First-principles data

CdHgZnTe3 (space group Imm2) was studied in HSE06@PBE, where its theoretical Eg^dir equals 0.845 eV.
a (001)-oriented rutile tin(IV) oxide surface (slab thickness = 8.1 Å) was studied in DFT-LDA (remark: doubtful: it includes the strain energy of another functional's geometry), where its γ_surf equals 2.44 J m⁻².
Within r²SCAN, Ca3ZnF8 (space group Pm-3m) is found to have a density of 3.708 g/cc, an average distance from each atom to its closest neighbor of 2.258 Å, a unit cell dimension a of 5.327 Å, an average nearest-neighbor distance around Ca (CN = 8) of 2.332 Å and an average nearest-neighbor distance around Zn (CN = 8) of 2.233 Å.
AlInSbBi (space group Pmm2) was studied in PBE+D3, where its density of electronic states g(E) within roughly 0.4 eV on either side of the Fermi level equals 0.274 states/eV per atom.
Within rev-vdW-DF2, AlB2N3 (space group Amm2) (remark: doubtful: the cell and its end members may not have kept one structure) is found to have a formation energy referenced to the P-6m2 phases of BN and AlN of 132.4 meV per atom.
Hf2N2S (space group P6_3/mmc) was studied in GGA-PBEsol, where its heat of formation equals -1.92 eV per atom.
TaTiAl8 (space group P2/m) was studied in GGA-PBE, where its mean atomic volume equals 16.8 Å³/atom.
Carbon-site phosphorus (PC) (site 2 of 3) in moissanite-6H (carborundum) (1-in-24 replacement) was studied in GGA-PBE, where its theoretical maximum bandgap in the neighbourhood of the Fermi energy equals 0.947 eV and its theoretical ε(lowest unoccupied) − ε(highest occupied) equals 0.000 eV. Experiment gives undoped SiC (α (mainly 6H), P63mc) a band gap of 2.86 eV (298 K).
BiSbSeTe2 (space group R3m) was studied in PET-OMat-S+D3(BJ) (machine-learned potential), where its Hill shear modulus equals 22.17 GPa, its E_VRH equals 57.00 GPa, its elastic stiffness coefficient c11 equals 82.60 GPa, its elastic stiffness coefficient c12 equals 26.34 GPa, its elastic stiffness coefficient c13 equals 33.37 GPa and its elastic stiffness coefficient c33 equals 53.13 GPa.
InGaAlAs3 (space group P3m1) was studied in SevenNet-0 (machine-learned potential), where its heat of formation equals -0.34 eV per atom.
a (001)-oriented rock-salt potassium fluoride surface (slab thickness = 13.6 Å) was studied in GGA-PBE, where its theoretical Eg^dir equals 5.174 eV. Measurements on bulk KF (rocksalt, Fm-3m) find a band gap of 10.7 eV.
a (001)-oriented rock-salt rubidium chloride surface (space group Fm-3m) (slab thickness = 13.1 Å) was studied in PET-OMat-S+D3(BJ) (machine-learned potential), where its γ_surf equals 0.19 J m⁻².
Within r²SCAN, a (010)-oriented MnCoSi surface (space group Pnma) (slab thickness = 7.1 Å) is found to have a density of electronic states g(E) within roughly 0.2 eV on either side of the Fermi level of 0.497 states/eV per atom, a spin polarisation in the vicinity of the Fermi level of -20.50 % and a max. atomic spin moment ms of 3.548 Bohr magnetons.
The (001) surface of alpha-cristobalite SiO2 (space group P41212) (10.7 Å film) was studied in GGA-PBE, where its VBM depth below vacuum equals 8.11 eV. Experiment gives SiO2 (amorphous) an ionisation energy of 9.4 eV.
Within GGA-PBE, InAlAsSb (space group R3m) (-1.2% biaxial strain in the (0001) plane, indexed on the ordered cell) is found to have a unit cell dimension a of 4.344 Å and a cell length c of 21.55 Å.
Within r²SCAN, a (11-20)-oriented WMo2C3 surface (space group P-6m2) (slab thickness = 7.2 Å) is found to have a γ_surf of 3.70 J m⁻².
a (11-20)-oriented ordered In0.5Ga0.5As surface (space group P3m1) (slab thickness = 4.2 Å) was studied in optB88-vdW, where its VBM depth below vacuum equals 5.45 eV.
Within GGA-PBE, a (100)-oriented HfSnO4 surface (space group Cmmm) (slab thickness = 3.4 Å) is found to have a γ_surf of 1.49 J m⁻².
a (001)-oriented ZrNb surface (space group P2_1/m) (slab thickness = 17.0 Å) was studied in GGA-PBEsol, where its γ_surf equals 1.81 J m⁻².
Within GGA-PBE, Y2Si3N4O3 melilite is found to have a theoretical Eg^dir of 3.464 eV.
Within GGA-PBEsol, ZrTaNb2N4 (space group P3m1) is found to have a density of electronic states g(E) within roughly 0.2 eV on either side of the Fermi level of 0.204 states/eV per atom, a Hill shear modulus of 200.7 GPa, an E_VRH of 499.3 GPa, an elastic stiffness coefficient c11 of 604.4 GPa, an elastic stiffness coefficient c12 of 199.2 GPa and an elastic stiffness coefficient c13 of 166.3 GPa.
Within SevenNet-0 (machine-learned potential), Mg2Sn2SiGeO10 (space group Cm) is found to have a heat of formation of -2.04 eV per atom.
Within r²SCAN, selenium-site nitrogen (NSe) (4-fold site) in zirconium(IV) selenide (ZrSe2) (space group P2_1/c) (1-in-16 replacement) is found to have a substitutional energy of 1.58 eV.
Within HSEsol, kyanite (Al2SiO5) is found to have a theoretical maximum bandgap in the neighbourhood of the Fermi energy of 7.625 eV and a theoretical ε(lowest unoccupied) − ε(highest occupied) of 7.625 eV. Experiment gives Al2SiO5 (P-1) a band gap of 9.4 eV (kyanite, 300 K, normal-incidence specular reflectance).